{"formula": "Sc5Ir3", "sg": "C2/m", "xc": "r²SCAN", "average volume of scandium atoms by Bader partitioning [Å³]": 11.5, "average volume of iridium atoms by Bader partitioning [Å³]": 32.2}
{"formula": "(C2H10N2)(C4H2O4)", "sg": "P-1, #2", "xc": "r2SCAN+rVV10", "effective mass of holes at 4° to the bc-plane normal [m_e]": 6.1, "hole effective mass m_h* at 2° from [010] [m_e]": 9.3, "hole mass 4° off the c-axis [m_e]": 22}
{"formula": "Ba3YIn2O6", "sg": "P-3m1", "xc": "r²SCAN", "imaginary dielectric function ε_2 (interband only) at 3 eV": 2.7, "imaginary dielectric function ε_2 (interband only) at 5 eV": 3.1}
{"formula": "Ru4LaP3", "sg": "P4/mmm, #123", "xc": "r²SCAN", "R at λ = 450 nm [%]": 48, "R at λ = 550 nm [%]": 47, "R at λ = 633 nm [%]": 43, "R at λ = 650 nm [%]": 44}
{"formula": "Nb2CoO6", "sg": "C2/m, #12", "xc": "r2SCAN+U", "maximum spin moment within an atomic sphere [μB]": 2.59}
{"formula": "VScB3", "sg": "Cmcm, #63", "xc": "r²SCAN", "L* (CIELAB colour)": 75, "a*": 2, "b*": -1, "chroma (C*_ab)": 2}
{"formula": "InCu2Sr5", "sg": "I4/mcm, #140", "xc": "r²SCAN", "R at λ = 450 nm [%]": 52, "R at λ = 550 nm [%]": 62, "R at λ = 633 nm [%]": 59, "R at λ = 650 nm [%]": 60}
{"formula": "Pd2Y", "sg": "Cmcm, #63", "xc": "r²SCAN", "nearest-neighbour Y–Pd distance [Å]": 2.83}
{"formula": "Ga4Pt2ScSr", "sg": "Amm2, #38", "xc": "r²SCAN", "elastic stiffness constant C44 [GPa]": 30.8, "elastic stiffness constant C55 [GPa]": 44.3, "elastic stiffness constant C66 [GPa]": 72.0}
{"formula": "AuRh8B5", "sg": "C2/m, #12", "xc": "r²SCAN", "absorption cross section per unit volume of a small sphere in water from 400 to 700 nm [μm²/μm³]": 19, "absorption cross section per unit volume of a small sphere in water from 700 to 1350 nm [μm²/μm³]": 5.5}
{"formula": "LiZnBr3", "sg": "P21/m", "xc": "r2SCAN+rVV10", "electron effective mass m* (in-plane) [m_e]": 0.36, "DOS effective mass m_d* of the conduction band [m_e]": 0.39, "effective conduction band density of states (300 K) [cm⁻³]": 6e+18, "gap to the next-higher conduction band [eV]": 0.48, "hole effective mass [m_e]": 2.1, "in-plane m_h* [m_e]": 2.4}
{"formula": "Ru2SrSb2", "sg": "I4/mmm, #139", "xc": "r²SCAN", "formation energy per atom [eV atom⁻¹]": -0.51}
{"formula": "Li4O3H3Cl", "sg": "P2_1/m, #11", "xc": "r²SCAN", "bulk modulus [GPa]": 24}
{"formula": "Pt2Sr", "sg": "Fd-3m, #227", "xc": "r²SCAN", "d_NN(Pt–Pt) [Å]": 2.77, "nearest-neighbour Sr–Pt distance [Å]": 3.24}
{"formula": "LaBa2O3", "sg": "Immm, #71", "xc": "r²SCAN", "elastic stiffness constant C44 [GPa]": 39.3, "elastic stiffness constant C55 [GPa]": 50.6, "elastic stiffness constant C66 [GPa]": 41.4}
{"formula": "NiCrP", "sg": "Pnma, #62", "xc": "r²SCAN", "volume dependence of the magnetic moment, ∂ln m/∂ln V": 0.66, "hydrostatic bulk modulus [GPa]": 170}